Calculations on trigonal ordered In0.5Ga0.5N (space group #156) with MACE-MPA-0 (machine-learned potential) yield a volume of 14 Å³/atom.
With DFT-PBE, we obtain for orthorhombic CoMnNiPt (space group #47) (remark: doubtful) a volume of 13 Å³/atom.